First-principles data

Crystal & Space group & Case & Method & Result \\
\hline
Li$_{5}$AlO$_{4}$ & Pbca & Si$_{Al}$, in the growth that favours it most & r2SCAN with HSE06 band edges & formation energy with Fermi level at valence band top (charge +1) -4.00 eV \\
V$_{3}$GeC & Cmcm & (130) surface, terminated by Ge over 3 V & r²SCAN & outer atoms move out from slab middle (Ge) 0.11 Å \\
Zn$_{3}$In$_{2}$Se$_{6}$ & R3 & Vac$_{Zn}$ & r2SCAN+rVV10 with HSE06 band edges & transition level above valence band (0/-1) 0.82 eV; transition level below conduction band (0/-1) 1.06 eV; transition level above valence band (-1/-2) 1.30 eV; transition level below conduction band (-1/-2) 0.58 eV \\
Ni$_{5}$Ge$_{3}$ & C2/c & (001) surface, terminated by half a plane of Ge over Ni & r²SCAN & work function 4.8 eV \\